According to PW6B95-D3(BJ)//ωB97X-D3(BJ), the gas-phase oxidative addition MoCp2 + H2O → MoHCp2(OH) (remark: the same calculation in ωB97M-V missed its lab check on activation energies) has a H(TS) − H(separated reactants) at 298 K on the singlet (S = 0) surface of 44.1 kJ mol⁻¹. At the r2SCAN meta-GGA level, O vacancy with 2 added H atoms near the amorphous HfO₂/amorphous InGaZn₄O₇ interface (depth in a-HfO₂ = 1.0 Å, relative to interface 1) (remark: one site in one model; the defect moves or rebonds away from this site; a lower structure may be missing; the passivant doesn't stay bonded at the defect; its depth differs with its charge; not checked against measurements) shows an Eb relative to 2 free H atoms (positive if bound), EF at the VBM of a-InGaZn₄O₇ of 8.47 eV, a binding energy of 2 H relative to free atoms (positive = bound), with the Fermi level at midgap of amorphous InGaZn₄O₇ of 7.14 eV and a passivation energy gain relative to 2 free H atoms (positive = bound), for the Fermi level at EC in a-InGaZn₄O₇ of 5.82 eV. According to transition-state theory on rev-vdW-DF2//r2SCAN+rVV10 (no better than guessing on published processes), the initial uptake of MoCl5 after the inhibitor trimethylamine (100 Pa; a full layer wherever it stays) on bare Mo(110) versus amorphous Si₃N₄ with surface densities of 4.3 nm⁻² NH₂ and 4.3 nm⁻² NH (under 10 Pa of precursor) (remark: this method missed its lab check on sticking probabilities; first steps on ideal surfaces, not a film's selectivity; one patch of a glass that a learned potential made; the slab has a lower form; this approach missed its lab check on selectivity; uptake on Mo(110) may be too high; uptake on Si3N4 may be too high) has a log10 of the ratio of the uptake rate on Mo(110) to that on Si₃N₄ at 250 °C of 0.0 and a log10 of the ratio of the uptake rate on Mo(110) to that on Si₃N₄ at 400 °C of 0.5. According to r2SCAN+rVV10, one Sb atom on unsupported monolayer hexagonal BN containing a Stone-Wales defect (adsorption minimum, atom coming from beneath the sheet) (remark: this method missed its lab check; the atom heals the defect) has a Δz from the sheet mid-plane (positive upward) of -2.50 angstrom. At the DFT (PBEsol) level, CrB-type HfAl (DFT-r2SCAN optimised structure, a0 < c0 < b0) shows an areal ballistic conductance for transport normal to the (001) plane of 0.429 ×10¹⁵ S/m², an areal ballistic conductance for transport normal to the (100) plane of 0.830 ×10¹⁵ S/m², an areal ballistic conductance for transport normal to the (010) plane of 0.410 ×10¹⁵ S/m², an areal ballistic conductance for transport normal to the (110) plane of 0.812 ×10¹⁵ S/m², an areal ballistic conductance for transport normal to the (101) plane of 0.740 ×10¹⁵ S/m² and an areal ballistic conductance for transport normal to the (011) plane of 0.425 ×10¹⁵ S/m². At the harmonic transition-state theory on optB88-vdW//rev-vdW-DF2 level, IrH(CO)₃(ads) → Ir(CO)₃(ads) + H(ads) on the Ir(111) surface (remark: the same calculation in rev-vdW-DF2 missed its lab check on barriers) shows a log10 of the forward rate coefficient in s⁻¹ at 200 °C of 12.3, a log10 of the forward rate coefficient in s⁻¹ at 300 °C of 12.5, a log10 of the forward rate coefficient in s⁻¹ at 400 °C of 12.6 and a common logarithm of the rate constant of the back reaction in s⁻¹ per site, at 300 °C and unit coverages of 10.6. At the transition-state theory on rev-vdW-DF2//r2SCAN+rVV10 (no better than guessing on published processes) level, the initial uptake of bis(ethylcyclopentadienyl)ruthenium after the inhibitor aniline (100 Pa; a full layer wherever it stays) on clean Cu(111) vs. SiOCH modelled as methylated a-SiO₂ with 2.8 Si-CH₃/nm² and 1.4 OH/nm² (under 10 Pa of precursor) (remark: this method missed its lab check on sticking probabilities; first steps on ideal surfaces, not a film's selectivity; one patch of a glass that a learned potential made; the limits are for a further step that takes 1 s or no time; the slab may have a lower form; this approach missed its lab check on selectivity; uptake on Cu(111) is rough; uptake on SiOCH is rough) shows a lower bound on log10 of the ratio of uptake rates, Cu(111) to SiOCH, at 150 °C of 12.1, a lower bound on log10 of the ratio of uptake rates, Cu(111) to SiOCH, at 250 °C of 11.2, a lower bound on log10 of the ratio of uptake rates, Cu(111) to SiOCH, at 350 °C of 8.9, an upper limit of the log10 uptake-rate ratio Cu(111)/SiOCH at 150 °C of 17.2, an upper limit of the log10 uptake-rate ratio Cu(111)/SiOCH at 250 °C of 13.0 and an upper limit of the log10 uptake-rate ratio Cu(111)/SiOCH at 350 °C of 10.4. According to r2SCAN-D4//ωB97X-D3(BJ), the gas-phase dissociative ionization e⁻ + WF5(NEt2) → WF4(NEt2)⁺ + F + 2 e⁻ (remark: not checked against measurements) has a 0 K thermochemical limit for the reaction of 12.07 eV. At the r2SCAN+rVV10 level, antipolar orthorhombic (Pbca) ZrO2 with Y on 12.5% of the cation sites and compensating vacancies on 3.12% of the O sites, with the dopants filling adjacent cation planes in turn, normal to the polar phase's b axis (Zr₂₈Y₄O₆₂ supercell, zero stress) shows a volume per cation of 34.29 Å³. According to HSE06 (relaxed in HSE06), self-trapped holes (a peroxide at charge +2) in amorphous Ga-Zn oxide (Ga:Zn = 1:5) (on atoms within a few Å of an O site at the top of the valence band, originally bonded to Zn at 1.91 Å, Zn at 1.92 Å, Zn at 2.06 Å, Zn at 2.08 Å, Fermi level at the conduction band minimum, against the perfect film) (remark: a learned potential made the glass; not checked against measurements, and a related check on crystals missed; one site in one model) has a formation energy at charge +2 of 4.24 eV. At the r2SCAN meta-GGA level, the c-type threading dislocation in GaN [P6₃mc] (b = [0001], line direction [0001], lowest-energy core found, dislocation dipole with 18 Å core separation) (remark: the same calculation in HSE06 missed its lab check) shows a highest occupied electronic state referenced to the bulk valence band edge (bulk Eg = 2.37 eV) of 1.02 eV and an energy of the lowest empty state with respect to the top of the bulk valence band, at a bulk energy gap of 2.37 eV of 2.25 eV. At the ωB97M-V//ωB97X-D3(BJ) level, the gas-phase electron–SnHF collision process yielding the SnH⁺ fragment ion, a neutral F atom and 2 free electrons (remark: not checked against measurements) shows a 0 K thermochemical limit for the reaction of 12.19 eV. According to B2GP-PLYP-D3(BJ)//ωB97X-D3(BJ), the gas-phase dissociative electron attachment e⁻ + AlH2(OH) → AlH(OH) + H⁻ (remark: not checked against measurements) has a 0 K thermochemical limit for the reaction of 3.00 eV. At the r2SCAN+rVV10 level, an N atom (in C11H24N3Zr, which has no bond to the surface; bonded to 2 C and Zr; one of 2 alike) of reacted ZrCp(NMe2)3 (turned into C11H24N3Zr (with H from the slab, with no bond to the surface)) on H_fcc/Ru(0001) at θ_H = 1 (coverage 0.99 × 10¹⁴ cm⁻²) (remark: other products may be lower) shows a bond distance R(N–C) of 1.45 angstrom, a bond distance R(N–Zr) of 2.06 angstrom and a vertical distance above the highest heavy atom of the adsorbate-free surface of 6.4 angstrom. According to r2SCAN meta-GGA, Ga₀.₇₅Sc₀.₂₅N with 4.17% cation-site La doping in the layered-hexagonal (h-BN-type) phase, layers held planar (fully relaxed Ga₃₄Sc₁₂La₂N₄₈ supercell, one special quasi-random structure) (remark: not checked against measurements) has an energy above the wurtzite phase of 276.7 meV per formula unit. According to DFT (PBEsol), the band of the O-H stretch of hydrogen-bonded OH bonded to Si (one mode per cell) at the reacting site after the step Hf-O-H* + ZrCl4 → Hf-O-ZrCl3* + HCl (earlier: HfCl4 binds at O-H and loses Cl as HCl, then H2O replaces the grafted group's Cl with OH, releasing HCl (three times)) on hydroxylated α-cristobalite SiO₂(101) (single silanols, 4.9 OH/nm²) (cell area 1.6 nm²) (remark: not checked against measurements; the product may have lower forms) has an IR intensity per cell with the field normal to the surface of 180 km/mol. According to B2GP-PLYP-D3(BJ)//ωB97X-D3(BJ), the gas-phase dissociative electron attachment e⁻ + NiO2 → NiO + O⁻ (remark: not checked against measurements; a ground state's spin is unsure; spin-contaminated) has a 0 K thermochemical limit for the reaction of 1.85 eV. According to LAK on r2SCAN geometries, an O atom (bonded to 2 In and 1 Zn; to 2 In, 1 Ga and 1 Zn without the defect; 2.74 Å from the defect) at an O vacancy (charge +2; the missing O was bonded to 1 In, 1 Ga and 1 Zn; nearest metals Ga at 1.7 Å, Zn at 2.4 Å, In at 2.9 Å, Zn at 3.1 Å and In at 3.6 Å) in amorphous InGaZnO4 (cooled at 270 K/ps) (remark: such values missed their lab check; a learned potential made the glass; the structure isn't a minimum in HSE06) has a C_Q (e²qQ/h) of ¹⁷O of 4.91 MHz. According to r2SCAN meta-GGA, an unsupported 1.14-nm-thick nanosheet with (100) faces, made of Rh [Fm3̄m] (6-atomic-layer slab, ordered F adsorption on the top side at a coverage of 6.9 × 10¹⁴ atoms/cm²) (remark: this method missed its lab check on elements' work functions) has a work function Φ averaged over both faces of 5.81 eV. According to r2SCAN meta-GGA, a random fcc Au0.917In0.083 alloy has an average Bader charge on Au of -0.08 e and an average Bader charge on In of 0.92 e. According to rev-vdW-DF2//r2SCAN+rVV10, the etch step (*Si)2(*SiF)SiF + HF(g) → (*Si)(*SiF)SiF2 + *SiH (HF breaking the Si-Si back bond; biaxially strained by -2%) on silicon (100) surface in the 2×1 reconstruction with one fluorine atom at each end of every dimer (1.14 nm² surface cell) (remark: not checked against measurements) has an E_ads of the reactant (negative if bound) of -0.34 eV and a relative energy of the product (separated reactants = 0) of -0.60 eV. At the r2SCAN-D4//ωB97X-D3(BJ) level, the gas-phase ion-pair formation e⁻ + ZnMe2(NHMe2) → ZnMe(NHMe2)⁺ + CH3⁻ + e⁻ (remark: not checked against measurements) shows a 0 K thermochemical limit for the reaction of 7.90 eV. At the DLPNO-CCSD(T)/CBS//B3LYP-D4 plus ωB97M-V/SMD solvation level, the aq. reaction producing SiF(OH)(AsH₂)(SiH₃) + SiH₄ from HF + Si(OH)(AsH₂)(SiH₃)₂ (solutes in molecular (undissociated) form, 1 M in pure water, implicit solvation only) (remark: checked against only a few measurements; the continuum hydrates HF too weakly) shows a ΔrG(25 °C) of -133.2 kJ mol⁻¹. At the r2SCAN meta-GGA level, an O atom (bonded to 2 In and 2 Zn; 2.93 Å from the defect) at an O vacancy holding two H (charge 0; as two H on metals; the missing O was bonded to 1 In and 3 Zn; nearest metals Zn at 2.1 Å, Zn at 2.1 Å, Zn at 2.3 Å, In at 2.3 Å and Zn at 3.2 Å) in In-Zn-O in the amorphous phase (In:Zn at. ratio 1:3) (remark: not checked against measurements; a learned potential made the glass; with the core hole its sign may differ) shows an initial-state ΔBE(O 1s) vs. the O mean in the defect-free film of -0.10 eV and an initial-state chemical shift of the O 1s XPS binding energy from the same atom's defect-free value of -0.08 eV.